Calculated properties

formula	symmetry	theory	remark	mixing energy relative to Li and Cu in the Fm3̄m structure [meV per atom]
LiCu	P4/mmm, no. 123	AM05	doubtful: it includes the strain energy of another functional's geometry	64.41
Li₃Cu	Pm3̄m, no. 221	AM05	doubtful: it includes the strain energy of another functional's geometry	97.04